Simulation summary

Cd(NH3)2B6O10N2H6 [Fdd2], (010) surface, ending in H over 2 H, N, H, H and N
functional: r²SCAN+rVV10
E_surf: 0.57 J m-2

InGa2Cl7 [Pna21], (010) surface, ending in Cl over half a plane of Cl and Cl
functional: r²SCAN+rVV10
E_surf: 0.15 J m-2